Calculated properties

tetragonal AgAlO2 (silver aluminate) [P4/mmm] was studied in vdW-DF-cx, where its formation energy per atom equals -1.5 eV/atom.